isolated In atom on H–Si(111) with one H bonded to every outermost Si atom, unreacted with the surface by r2SCAN+rVV10 (remark: this method missed its lab check) => atomic binding energy to the surface, referenced to the atom in vacuum (positive if bound) 0.76 eV